CCO(a) → CO(a) + C(a) on the ruthenium (0001) surface | r²SCAN+rVV10//rev-vdW-DF2 (remark: not checked against measurements) | reaction energy with each species adsorbed separately -0.81 eV
the reaction HCl* + O* → OH* + Cl* on Al/Ni-terminated NiAl(110) | rev-vdW-DF2 (remark: not checked against measurements) | reaction energy with each species adsorbed separately -0.74 eV
splitting of chemisorbed HCl into chlorine and hydrogen adatoms on Rh(111) pre-covered by chlorine at 4.0 atoms/nm², A = 1.01 nm² | RPBE//rev-vdW-DF2 (remark: not checked against measurements; an adsorbed state may be short-lived) | reaction energy with each species adsorbed separately -0.83 eV
splitting of Si$_{3}$H$_{8}$* into SiH$_{3}$SiH$_{2}$* and SiH$_{3}$* on the Mo$_{3}$Si(110) surface with silicon as the outermost layer | RPBE//rev-vdW-DF2 (remark: not checked against measurements; an adsorbate has partly split) | reaction energy with each species adsorbed separately -1.00 eV
the reaction HCHO* → CH2* + O* on Si-terminated ZrSi2(021) (axes c < a < b) | rev-vdW-DF2 (remark: not checked against measurements) | reaction energy with each species adsorbed separately -1.44 eV
surface reaction of acac ligands with adsorbed NH$_{3}$ to adsorbed Hacac and NH$_{2}$ on Cu(111), Hacac: acetylacetone (enol), acac: acetylacetonate | optB88-vdW//rev-vdW-DF2 (remark: not checked against measurements) | reaction energy with each species adsorbed separately 0.48 eV
clean TiN(100), reaction pyridine → C5H4N* + H* (by C-H scission, on the surface's metal atoms), supercell area of 1.16 nm² | RPBE//r²SCAN+rVV10 (remark: not checked against measurements; its electronic state is in doubt) | adsorbed-product state energy with respect to the isolated reactants 0.53 eV
splitting of SiH$_{2}$N(CH$_{3}$)$_{2}$* into N(CH$_{3}$)$_{2}$* and SiH$_{2}$* on the CoSi$_{2}$(111) surface with silicon as the outermost layer | r²SCAN+rVV10//rev-vdW-DF2 (remark: not checked against measurements) | reaction energy with each species adsorbed separately 0.21 eV